Task: estimate the a hydrogen-like model (on r2SCAN's band mass) result for a H interstitial in K2Zn2O3 (space group No. 14) (remark: a hydrogen-like estimate).
Answer: EC − ED 0.04 eV and energy separation between the deepest defect level and the nearest band edge 0.04 eV

Task: estimate the a hydrogen-like model (on r2SCAN's band mass) result for an Al interstitial in BaSn3O4 (space group No. 190) (remark: a hydrogen-like estimate).
Answer: EC − ED 0.05 eV

Task: estimate the r2SCAN, against HSE06's band edges result for Sb on S's site in hexagonal Ga2S3 (space group P61).
Answer: EC − ED 1.55 eV, acceptor energy level EA measured from the top of the valence band 2.40 eV and energy separation between the deepest defect level and the nearest band edge 1.38 eV

Task: estimate the r2SCAN+rVV10, against HSE06's band edges result for a Cl interstitial in AuO (space group No. 12).
Answer: EC − ED 0.17 eV and energy separation between the deepest defect level and the nearest band edge 0.17 eV